{"formula": "Ba5Sc2NbO9Br2", "sg": "P4mm, #99", "xc": "r²SCAN+rVV10", "elongation of the equilibrium crystal shape": 1, "flatness of the Wulff polyhedron": 4.24, "largest {hkl} Wulff area fraction [%]": 70, "⟨γ⟩_Wulff [J/m^2]": 0.44, "formation energy of a 5-nanometer particle [eV per atom]": -3.127, "degree of sphericity of the equilibrium crystal habit": 0.64}
{"formula": "AgMn4Se8", "sg": "F-43m, #216", "xc": "DFT-r2SCAN", "elongation of the equilibrium crystal shape": 1, "flatness of the Wulff polyhedron": 1, "⟨γ⟩_Wulff [J/m^2]": 0.24, "formation energy of a 5-nanometer particle [eV per atom]": -0.569}
{"formula": "CuF3", "sg": "R-3c, #167", "xc": "DFT-r2SCAN", "elongation of the equilibrium crystal shape": 1.04, "flatness of the Wulff polyhedron": 1, "largest {hkl} Wulff area fraction [%]": 47, "⟨γ⟩_Wulff [J/m^2]": 0.88, "formation energy of a 5-nanometer particle [eV per atom]": -1.584, "degree of sphericity of the equilibrium crystal habit": 0.93}
{"formula": "GeSb4Se7", "sg": "P-3m1, #164", "xc": "vdW-DF-cx", "elongation of the equilibrium crystal shape": 1, "flatness of the Wulff polyhedron": 2.3, "largest {hkl} Wulff area fraction [%]": 42, "⟨γ⟩_Wulff [J/m^2]": 0.32, "formation energy of a 5-nanometer particle [eV per atom]": -0.184, "degree of sphericity of the equilibrium crystal habit": 0.83}
{"formula": "K3NaIr8Zn4Ge8", "sg": "P4mm, #99", "xc": "r²SCAN+rVV10", "elongation of the equilibrium crystal shape": 1, "flatness of the Wulff polyhedron": 8.1, "largest {hkl} Wulff area fraction [%]": 81, "⟨γ⟩_Wulff [J/m^2]": 0.35, "degree of sphericity of the equilibrium crystal habit": 0.49}
{"formula": "Ag2(BF4)F2", "sg": "Pmc21, #26", "xc": "DFT-r2SCAN", "elongation of the equilibrium crystal shape": 1.18, "flatness of the Wulff polyhedron": 1.07, "largest {hkl} Wulff area fraction [%]": 32, "⟨γ⟩_Wulff [J/m^2]": 0.26, "formation energy of a 5-nanometer particle [eV per atom]": -2.054, "degree of sphericity of the equilibrium crystal habit": 0.94}
{"formula": "Cu2HgSnS4", "sg": "I-42m", "xc": "r²SCAN+rVV10", "elongation of the equilibrium crystal shape": 1, "flatness of the Wulff polyhedron": 1.16, "largest {hkl} Wulff area fraction [%]": 29, "⟨γ⟩_Wulff [J/m^2]": 0.57, "formation energy of a 5-nanometer particle [eV per atom]": -0.293, "degree of sphericity of the equilibrium crystal habit": 0.95}
{"formula": "RuIr4", "sg": "I4/m, #87", "xc": "DFT-r2SCAN", "elongation of the equilibrium crystal shape": 1, "flatness of the Wulff polyhedron": 1, "⟨γ⟩_Wulff [J/m^2]": 2.75, "formation energy of a 5-nanometer particle [eV per atom]": 0.286, "degree of sphericity of the equilibrium crystal habit": 0.91}
{"formula": "BeZnSi2P4", "sg": "I-4, #82", "xc": "r²SCAN+rVV10", "elongation of the equilibrium crystal shape": 1.09, "flatness of the Wulff polyhedron": 1, "largest {hkl} Wulff area fraction [%]": 45, "⟨γ⟩_Wulff [J/m^2]": 1.28, "formation energy of a 5-nanometer particle [eV per atom]": -0.236, "degree of sphericity of the equilibrium crystal habit": 0.95}
{"formula": "KZr2Se4", "sg": "P21/m", "xc": "r²SCAN+rVV10", "elongation of the equilibrium crystal shape": 1.01, "flatness of the Wulff polyhedron": 1.43, "largest {hkl} Wulff area fraction [%]": 32, "⟨γ⟩_Wulff [J/m^2]": 0.44, "formation energy of a 5-nanometer particle [eV per atom]": -1.529, "degree of sphericity of the equilibrium crystal habit": 0.88}
{"formula": "W7Mo4Tc2Pb", "sg": "P4/nmm, #129", "xc": "r²SCAN+rVV10", "elongation of the equilibrium crystal shape": 1, "flatness of the Wulff polyhedron": 7.77, "largest {hkl} Wulff area fraction [%]": 81, "⟨γ⟩_Wulff [J/m^2]": 0.95, "formation energy of a 5-nanometer particle [eV per atom]": 0.276, "degree of sphericity of the equilibrium crystal habit": 0.50}
{"formula": "LiTi16Ta5C14O9", "sg": "P1, #1", "xc": "DFT-r2SCAN", "elongation of the equilibrium crystal shape": 1, "flatness of the Wulff polyhedron": 1.63, "largest {hkl} Wulff area fraction [%]": 26, "⟨γ⟩_Wulff [J/m^2]": 1.45, "formation energy of a 5-nanometer particle [eV per atom]": -1.549, "degree of sphericity of the equilibrium crystal habit": 0.81}
{"formula": "CsK6Lu7Hf5O24", "sg": "P-1, #2", "xc": "DFT-r2SCAN", "elongation of the equilibrium crystal shape": 1.13, "flatness of the Wulff polyhedron": 5.54, "largest {hkl} Wulff area fraction [%]": 75, "⟨γ⟩_Wulff [J/m^2]": 0.34, "formation energy of a 5-nanometer particle [eV per atom]": -3.175, "degree of sphericity of the equilibrium crystal habit": 0.55}
{"formula": "Sc2Zr5GeSe14", "sg": "P-1", "xc": "DFT-r2SCAN", "elongation of the equilibrium crystal shape": 1.07, "flatness of the Wulff polyhedron": 6.49, "largest {hkl} Wulff area fraction [%]": 77}
{"formula": "Ta9S5", "sg": "Aem2, #39", "xc": "DFT-r2SCAN", "elongation of the equilibrium crystal shape": 1.75, "flatness of the Wulff polyhedron": 5.4, "largest {hkl} Wulff area fraction [%]": 78, "⟨γ⟩_Wulff [J/m^2]": 0.42, "formation energy of a 5-nanometer particle [eV per atom]": -0.646, "degree of sphericity of the equilibrium crystal habit": 0.51}
{"formula": "Y8O10(O2)F2", "sg": "P-1, #2", "xc": "DFT-r2SCAN", "elongation of the equilibrium crystal shape": 1.07, "flatness of the Wulff polyhedron": 1.04, "largest {hkl} Wulff area fraction [%]": 28, "⟨γ⟩_Wulff [J/m^2]": 0.92, "formation energy of a 5-nanometer particle [eV per atom]": -3.612, "degree of sphericity of the equilibrium crystal habit": 0.85}